amorphous InGaZnO4, In atom (bonded to 4 O and 1 H; to 5 O without the defect; 2.00 Å from the defect) at an O vacancy holding one H (charge +1; as H on metal; the missing O was bonded to 3 In and 1 Zn; nearest metals Zn at 1.8 Å, In at 2.1 Å, In at 2.4 Å, In at 2.5 Å and Ga at 3.6 Å)
functional: r2SCAN meta-GGA
remark: not checked against measurements; a learned potential made the glass; without the cell's charged background, about 0.2 eV higher per unit of positive charge; with the core hole its sign may differ
initial-state In 1s binding energy relative to the average for indium in the defect-free film: 0.74 eV
In 1s binding energy shift without final-state effects, relative to the same atom in the absence of the defect: 0.48 eV